DFT results

When Li4Mg in No. 12 (biaxially strained by +3% in the (001) plane) is calculated with rSCAN, the electronic DOS in a window of about ±0.2 eV centered on the Fermi energy is 0.465 states/eV per atom. When ZrNbN2 in No. 187 is calculated with MS2, the electronic DOS in a window of about ±0.2 eV centered on the Fermi energy is 0.484 states/eV per atom and the mean Fermi velocity ⟨v_F⟩ is 5.505 10⁵ m/s. We ran PBE on SrPdO2 in No. 123 (lattice parameters set to BaPdO2 values) (remark: doubtful) and found that its electronic DOS in a window of about ±0.2 eV centered on the Fermi energy is 0.574 states/eV per atom. We ran PBE on Mn2NiZn in No. 123 (+2% axial strain along [100] at fixed cross-section) and found that its electronic DOS in a window of about ±0.2 eV centered on the Fermi energy is 0.725 states/eV per atom, its mean Fermi velocity ⟨v_F⟩ is 3.467 10⁵ m/s, its spin polarization P close to the Fermi level is -44.01 %, its largest atomic spin magnetic moment is 3.444 Bohr magnetons, its energy relative to the unstrained structure is 1.723 meV per atom and its longitudinal stress in uniaxial tension (+) or compression (−) is 2.205 GPa. When a two-dimensional (2D) nanosheet of TiVP2S6 (both in-plane lattice constants changed by -1.6%) is calculated with LDA, the electronic DOS in a window of about ±0.2 eV centered on the Fermi energy is 0.340 states/eV per atom, the spin polarization P close to the Fermi level is -94.29 %, the largest atomic spin magnetic moment is 1.255 Bohr magnetons, the energy relative to the unstrained structure is 4.534 meV per atom and the average in-plane stress σ_2D (+ tensile, − compressive) is -1.512 N/m. We ran LDA on RhCu3 in No. 65 (biaxially strained by +0.75% in the (001) plane) and found that its electronic DOS in a window of about ±0.2 eV centered on the Fermi energy is 0.725 states/eV per atom and its mean Fermi velocity ⟨v_F⟩ is 3.882 10⁵ m/s. When Ge2InGaTe5 in P3m1 is calculated with PBEsol, the electronic DOS in a window of about ±0.2 eV centered on the Fermi energy is 0.321 states/eV per atom. When ordered Rh2P0.5As0.5 in No. 166 is calculated with PBEsol, the electronic DOS in a window of about ±0.2 eV centered on the Fermi energy is 0.333 states/eV per atom. We ran LAK on rock-salt TiN in Fm-3m and found that its electronic DOS in a window of about ±0.2 eV centered on the Fermi energy is 0.420 states/eV per atom, its mean Fermi velocity ⟨v_F⟩ is 7.185 10⁵ m/s, its polycrystalline shear modulus in the Voigt-Reuss-Hill approximation is 188.1 GPa, its Hill-averaged Young's modulus is 459.9 GPa, its second-order elastic constant C11 is 580.6 GPa and its second-order elastic constant C12 is 124.5 GPa. Experiment gives it a shear modulus of 173 GPa (Brillouin scattering), a Young's modulus of 345 GPa, a C11 of 625 GPa (cubic) and a C12 of 165 GPa (cubic). We ran PBE on ordered Ge0.125Si0.875 in No. 146 (ε_biax = +2.4% in the (0001) plane, all other strains zero) and found that its electronic DOS in a window of about ±0.2 eV centered on the Fermi energy is 0.086 states/eV per atom. When TiSnAs2Se2 in No. 44 (lattice parameters set to TiSnAs2Te2 values) is calculated with optB88-vdW, the electronic DOS in a window of about ±0.2 eV centered on the Fermi energy is 0.785 states/eV per atom. When hcp metallic rhodium (-1% uniaxial deformation along [0001]) is calculated with r²SCAN, the electronic DOS in a window of about ±0.2 eV centered on the Fermi energy is 1.617 states/eV per atom and the longitudinal stress in uniaxial tension (+) or compression (−) is -3.322 GPa. We ran PBEsol on Pt2Ge in P63/mmc (on the lattice of Ni2Ge) and found that its electronic DOS in a window of about ±0.2 eV centered on the Fermi energy is 0.416 states/eV per atom. When RuCo2 in No. 164 is calculated with PBEsol (remark: not the ground state), the electronic DOS in a window of about ±0.2 eV centered on the Fermi energy is 1.435 states/eV per atom, the mean Fermi velocity ⟨v_F⟩ is 3.292 10⁵ m/s, the spin polarization P close to the Fermi level is -23.32 % and the largest atomic spin magnetic moment is 1.337 Bohr magnetons. When LuCoGa5 in No. 123 (-3% uniaxial deformation along [001]) is calculated with r²SCAN, the electronic DOS in a window of about ±0.2 eV centered on the Fermi energy is 0.261 states/eV per atom, the energy relative to the unstrained structure is 7.750 meV per atom and the longitudinal stress in uniaxial tension (+) or compression (−) is -5.082 GPa. When KIn2CP in No. 99 is calculated with TPSS (remark: doubtful), the electronic DOS in a window of about ±0.2 eV centered on the Fermi energy is 0.110 states/eV per atom. We ran LDA on SiC (carborundum) in No. 8 (-0.8% uniaxial deformation along [010]) and found that its electronic DOS in a window of about ±0.2 eV centered on the Fermi energy is 0.222 states/eV per atom. We ran LDA on NbWCN in No. 31 and found that its electronic DOS in a window of about ±0.2 eV centered on the Fermi energy is 0.133 states/eV per atom. When PtMoSi in P-62m (at 3 GPa) is calculated with PBEsol, the electronic DOS in a window of about ±0.2 eV centered on the Fermi energy is 0.567 states/eV per atom. We ran PBEsol on PbSnGe2 in No. 115 and found that its electronic DOS in a window of about ±0.2 eV centered on the Fermi energy is 0.106 states/eV per atom. We ran r2SCAN+rVV10 on SnReSe4 in P2/m (at 1.5 GPa) and found that its electronic DOS in a window of about ±0.2 eV centered on the Fermi energy is 0.474 states/eV per atom, its spin polarization P close to the Fermi level is -18.96 % and its largest atomic spin magnetic moment is 0.605 Bohr magnetons. We ran PBEsol on ordered Zr0.5Ti0.5WSi2 in No. 6 (shear strain of +3% between the [010] and [001] directions) and found that its electronic DOS in a window of about ±0.2 eV centered on the Fermi energy is 0.645 states/eV per atom, its energy relative to the unstrained structure is 4.862 meV per atom and its τ_shear is 3.506 GPa. We ran RPBE+D3 on LiCu2H6 in No. 150 and found that its electronic DOS in a window of about ±0.2 eV centered on the Fermi energy is 0.117 states/eV per atom. When Pb2MgSn2Te5 in P4mm is calculated with PBEsol (remark: doubtful), the electronic DOS in a window of about ±0.2 eV centered on the Fermi energy is 0.293 states/eV per atom. When AuMnC2O6 in No. 148 (under 5 GPa pressure) is calculated with LDA, the electronic DOS in a window of about ±0.2 eV centered on the Fermi energy is 0.389 states/eV per atom, the spin polarization P close to the Fermi level is 99.28 % and the largest atomic spin magnetic moment is 3.581 Bohr magnetons. When CoCu in No. 194 is calculated with PBE, the electronic DOS in a window of about ±0.2 eV centered on the Fermi energy is 0.922 states/eV per atom, the mean Fermi velocity ⟨v_F⟩ is 3.443 10⁵ m/s, the spin polarization P close to the Fermi level is -63.17 % and the largest atomic spin magnetic moment is 1.568 Bohr magnetons. When Cd3SiTe in Pmmm is calculated with revTPSS (remark: doubtful), the electronic DOS in a window of about ±0.2 eV centered on the Fermi energy is 0.295 states/eV per atom. When LaCu2Si2 in No. 139 is calculated with WC, the electronic DOS in a window of about ±0.2 eV centered on the Fermi energy is 0.283 states/eV per atom. We ran PBE on Ca2Ru2N3F3 in Fmm2 and found that its electronic DOS in a window of about ±0.2 eV centered on the Fermi energy is 0.186 states/eV per atom. When HfNbN2 in No. 187 is calculated with PBEsol, the electronic DOS in a window of about ±0.2 eV centered on the Fermi energy is 0.337 states/eV per atom and the mean Fermi velocity ⟨v_F⟩ is 4.695 10⁵ m/s. When ordered Hf0.5Zr0.25Ti0.25Si in No. 6 (biaxially strained by -1.6% in the (010) plane) is calculated with TPSS, the electronic DOS in a window of about ±0.2 eV centered on the Fermi energy is 0.238 states/eV per atom. We ran PBE+D3(BJ) on AuSbCl2I2 in P3m1 (at 3 GPa) and found that its electronic DOS in a window of about ±0.2 eV centered on the Fermi energy is 0.481 states/eV per atom.